Calculated properties

| Formula | Space group | Case | experiment | Method | Remark | Result |
|---|---|---|---|---|---|---|
| GaGeBi | #166 | - | - | r2SCAN+SOC | - | volume per atom 29 Å³ per atom |
| V3W2 | #166 | - | - | vdW-DF3-opt2 | - | electronic density of states near the Fermi level (within about 0.2 eV) 1.017 states/eV per atom |
| Ca2SrCl6 | P-62m | - | - | r2SCAN+SOC | - | me* 0.75 m_e |
| A15 Nb3Sn | - | -0.8% strain applied along the [001] axis | unstrained Nb3Sn (Cr3Si type, Pm-3n): density = 8.95 g/cm³ | r2SCAN | - | density ρ 8.850 g/cm³; ⟨dNN⟩ 2.703 angstrom; minimum distance from Nb to its nearest neighbors 2.609 angstrom; distance from Nb to its farthest first-shell neighbor 3.265 angstrom; mean lateral strain ε_lat 0.374 % |
| NaPtAgGe2 | I-4m2 | - | - | HSE06 | - | frequency of the lowest Γ-point optical mode (negative values denote imaginary frequencies) 20.02 cm^-1 |
| ZnSiO3 | C2/m | - | ZnSiO3 (phase not stated): formation enthalpy = -1260 kJ/mol (298 K) | r2SCAN | - | formation energy -2.3 eV per atom |
| AgZn2AlSe2S2 | #42 | - | - | LDA | - | me* 0.15 m_e |
| BaLaPd2 | #123 | - | - | GAM | - | volume per atom 29 Å³ per atom |
| AuCd-type MoPt | - | -1.6% (010) biaxial strain | - | r2SCAN+SOC | - | volume per atom 15 Å³ per atom |
| Mn2CoGe | #216 | +1.5% strain applied along the [001] axis | - | r2SCAN | - | electronic density of states near the Fermi level (within about 0.2 eV) 0.448 states/eV per atom; Fermi velocity averaged over the Fermi surface 4.282 10⁵ m/s; spin polarisation near the Fermi level -16.99 %; highest spin magnetic moment among all atomic sites 3.842 Bohr magnetons; elastic strain energy 0.046 meV atom⁻¹; uniaxial normal stress (compression negative) 0.005 GPa |
| NbCoGa2 | #123 | -1% strain applied along the [100] axis | - | MACE-MPA-0 (machine-learned potential) | - | elastic strain energy 0.441 meV atom⁻¹; uniaxial normal stress (compression negative) -1.023 GPa |
| BaLuO6Br | P312 | at 3 GPa | - | r2SCAN | - | volume per atom 15 Å³ per atom |
| Y2ScInN4 | #139 | at 6 GPa | - | HSE06 | - | calculated E_gap 1.8 eV |
| Mn3Pb | #225 | at the lattice parameters of Mn3Ge | - | PBEsol | doubtful | electronic density of states near the Fermi level (within about 0.2 eV) 0.768 states/eV per atom; Fermi velocity averaged over the Fermi surface 2.140 10⁵ m/s; spin polarisation near the Fermi level 70.26 %; highest spin magnetic moment among all atomic sites 2.422 Bohr magnetons |
| HgI3 | C2 | - | - | PBEsol | - | volume per atom 42 Å³ per atom |
| MgHfPd | P4/nmm | - | - | optB88-vdW | doubtful: it includes the strain energy of another functional's geometry | formation energy -0.6 eV per atom |